compound  case  theory  remark  log10 of the equilibrium fractional coverage by the intact molecule at 250 °C, ignoring reactions
methyl-terminated amorphous SiO2 with residual OH (2.8 Si-CH3 and 1.4 OH per nm²), a model of SiOCH  hydridodimethylaluminium adsorbed, A = 1.45 nm², P = 10 Pa  transition-state theory on rev-vdW-DF2//r2SCAN+rVV10  not checked against measurements; one patch of a glass that a learned potential made; the slab may have a lower form  -4.6